Computed values

Mg4IrMn (I422) by DFT-r2SCAN => cell volume per atom 19 Å^3/atom
calcium gold magnesium silicide (CaAuMgSi2) (I-4m2, no. 119) by PET-MAD-S 1.6 (machine-learned potential) => cell volume per atom 19 Å^3/atom
Mg2OS (Pmmn, no. 59), (001) in-plane biaxial strain of +1.6% by DFT-PBEsol => cell volume per atom 14 Å^3/atom
NaLi2VS2Se2 (Cmm2, no. 35) by r2SCAN+D3(BJ)-ATM => cell volume per atom 30 Å^3/atom